DFT results

the Th-Au compound ThAu2 (P6/mmm) was studied in r2SCAN+rVV10, where its density equals 15.50 g/cm³, its energy above competing phases equals -66 meV/atom, its cohesive energy equals 5.42 eV/atom and its states at Fermi level equals 0.51 per eV per atom.
Within r2SCAN+U+rVV10, the (21-2) surface plane of indium molybdenum oxide (InMoO3) (P21/m) is found to have a surface energy of 0.99 J/m².